First-principles data

Within DFT-r2SCAN, I-site Se (Se_I) in FrIBrCl in No. 160 (1 out of 8) is found to have a total spin moment per cell of 1 μ_B and a largest local spin magnetic moment μ_spin of 0.468 μ_B. Within DFT-HSE06, a (10-10)-oriented surface of Zn2Au2MgBa in No. 164 (15.6 Å slab) is found to have a N(E) within ~0.2 eV of EF of 0.381 states/eV per atom. Neutral Ga on the Ni site (Ga_Ni) in GaNiV in No. 194 (36-atom cell, chemical potentials of the pure elements) was studied in DFT-PBEsol (remark: doubtful), where its formation energy E_f equals 0.81 eV. Within DFT-PBEsol, a (10-10)-oriented surface of AuZr3Hf3Sb2 in No. 189 (13.3 Å slab) is found to have a work function φ of 4.01 eV. Within PET-OMat-S (machine-learned potential), Ag4AlGa3Te8 in P1 is found to have a bulk modulus K of 32 GPa. A neutral I-site vacancy (V_I) in Ba4Se2IBr in No. 10 (32-atom cell, chemical potentials of the pure elements) was studied in DFT-r2SCAN, where its formation energy E_f equals 3.62 eV. Within optB86b-vdW, Te-site Bi (Bi_Te) in Pt2Se3Te in No. 10 (1 out of 4) (remark: doubtful: it includes the strain energy of another functional's geometry) is found to have an energy of substitution of 0.17 eV. Within r²SCAN-L, neutral C on the Si site (C_Si) in TaSiC2 in No. 115 (32-atom supercell) is found to have a N(E) within ~0.4 eV of EF of 0.267 states/eV per atom. Within DFT (LDA), InGa3Al8As12 in Cm is found to have a harmonic average of the effective mass of holes over crystal directions of 0.173 m0. Ni4Pt4Mg in No. 139 was studied in MACE-MPA-0 (machine-learned potential), where its bulk modulus K equals 186 GPa. Within PBEsol+DMFT, Se substituting for Cl (1-fold site) in Rb2PdHg2Cl8 in C2/m (1 in 16) is found to have a maximum PM-phase persistent d-shell moment of 0.249 μ_B and a largest instantaneous d-electron local moment of 0.941 μ_B. Pd-site In (In_Pd) (next to 6 Ag, 4 Pd and 2 Sn) in SnAg2Pd3 in No. 10 (1 out of 12) was studied in vdW-DF2, where its N(E) within ~0.4 eV of EF equals 0.367 states/eV per atom. Hg3ZnBa8As2P6 in No. 1 was studied in DFT-PBEsol, where its formation energy from the elements equals -0.88 eV per atom. Rh4MgSr2As3 in No. 21 was studied in rev-vdW-DF2, where its N(E) within ~0.4 eV of EF equals 0.561 states/eV per atom. Within optB88-vdW, a (110)-oriented surface of C54-TiSi2 (8.2 Å slab) is found to have a N(E) within ~0.2 eV of EF of 0.580 states/eV per atom. A (100)-oriented surface of Cu5Co2 in No. 71 (3.7 Å slab) was studied in DFT-r2SCAN, where its N(E) within ~0.2 eV of EF equals 0.413 states/eV per atom and its largest local spin magnetic moment μ_spin equals 2.037 μ_B. Within DFT (LDA), a (100)-oriented surface of GaPd2Sr2 in No. 71 (4.3 Å slab) is found to have a surface energy σ of 0.96 J m-2. Ga2Mg4Sr in No. 65 was studied in DFT-HSE06, where its calculated Eg equals 0.00 eV. Al-site Cd (Cd_Al) (site 1 of 5) in Al7La2Mg in No. 115 (1 out of 28) was studied in DFT-PBEsol, where its energy of substitution equals -0.11 eV. A (10-10)-oriented surface of ZrAl2PbO6 in No. 164 (9.0 Å slab) was studied in vdW-DF3-opt2, where its calculated minimum direct energy gap equals 2.429 eV. Within DFT-HSE06, Y2IrGa3 in P63/mmc (remark: doubtful: it includes the strain energy of another functional's geometry) is found to have a formation energy from the elements of -0.88 eV per atom. The (110) surface of Hf2ZrN in Pnna (9.4 Å film) was studied in r²SCAN+SOC, where its work function φ equals 3.29 eV. Within DFT-PBEsol, Np3YH8 in No. 221 is found to have a net magnetic moment μ of 0.99 μ_B/atom. Within DFT-r2SCAN, the (11-20) surface of ZrNbCGe in P-3m1 (4.9 Å film) is found to have a work function φ of 3.61 eV. HfIn2 in I41/amd was studied in SevenNet-l3i5 (machine-learned potential), where its arithmetic mean of the Voigt and Reuss shear moduli equals 19.06 GPa, its VRH-averaged elastic modulus E equals 53.21 GPa, its c11 equals 101.3 GPa, its c12 equals 79.16 GPa, its c13 equals 77.64 GPa and its c33 equals 96.47 GPa. Within DFT-HSE06, Mo-site Sc (Sc_Mo) in MoTaSi2C4 in No. 156 (1 out of 4) is found to have an energy of substitution of -1.54 eV. Within HISS, the (100) surface of ThCl4 in I41/a (6.4 Å film) (remark: doubtful: the cells may differ in a second way, such as a distortion that only some of them made, so their differences needn't come from the stated change) is found to have an E_vac − E_CBM of 3.14 eV. A (101)-oriented surface of body-centered tetragonal Sn in No. 139 (12.8 Å slab) was studied in DFT-HSE06 (remark: doubtful), where its work function φ equals 4.04 eV. In the lab, Sn (β, tetragonal, I41/amd) shows a work function of 4.38 eV (photoelectric). TiSrF6 in No. 166 was studied in DFT-HSE06, where its calculated Eg equals 6.69 eV. Within DFT-r2SCAN, Sn3InPt2Sr2 in No. 8 is found to have a lattice parameter a of 11.70 Å, a b of 4.430 Å, a lattice constant c of 7.711 Å, a crystal density of 8.613 g/cc, a mean nearest-neighbour (NN) spacing of 2.889 Å and a lattice parameter β (conventional cell) of 90.59 deg. A (010)-oriented surface of Sn2Au3Pd4 in No. 12 (6.2 Å slab) was studied in HISS (remark: doubtful), where its N(E) within ~0.2 eV of EF equals 0.227 states/eV per atom. A (110)-oriented surface of ScYN2 in No. 141 (16.6 Å slab) was studied in AM05, where its E_vac − E_VBM equals 2.69 eV.